Calculated properties

Calculations on RbIBr₂ [R3̄m] with PBEsol+D4 yield a me* of 0.67 mₑ.